iron monoboride (Cmcm, no. 63), -1.2% biaxial strain in the (001) plane by PBEsol → magnetic moment 0.52 μB per atom; vs expt.: unstrained FeB (Pnma): saturation moment per atom 0.56 μB (extrapolated to 0 K)
Pd2Fe7 (P-31m, no. 162) by HSEsol → magnetic moment 2.46 μB per atom
Fe2NiPd (C2/m, no. 12) by HSE06 → magnetic moment 1.85 μB per atom
Hf2VTiN4 (Pmm2, no. 25) by optB86b-vdW → magnetic moment 0.10 μB per atom
BaMnGe (P4/nmm, no. 129), -3% biaxial strain in the (100) plane, other dimensions held by TM → magnetic moment 1.20 μB per atom
Mn2Au3Cu (P4/mmm, no. 123) by PBEsol+SOC → magnetic moment 0.00 μB per atom
MnPdNi2 (C2/m, no. 12) by PBEsol → magnetic moment 1.20 μB per atom
MnPd5 (Cmmm) by v2-sregTM → magnetic moment 0.90 μB per atom
Mn4Rh4Bi3Sb (P-43m, no. 215) by mBEEF → magnetic moment 1.31 μB per atom
Cu3Au-type Ni3In by HSE06 → magnetic moment 0.35 μB per atom
Co8N (Fm-3m, no. 225), on the lattice of Mn8N by optB86b-vdW → magnetic moment 1.48 μB per atom
Ca2MnO3 (Immm, no. 71) by BEEF-vdW → magnetic moment 0.00 μB per atom